Task: estimate the r2SCAN result for MgW3H5 (space group No. 160).
Answer: E_form 0.09 eV/atom

Q: What does r2SCAN+rVV10 give for lithium tetrathioantimonate (Li3SbS4) (space group No. 50)?
A: The E_form is -0.92 eV/atom.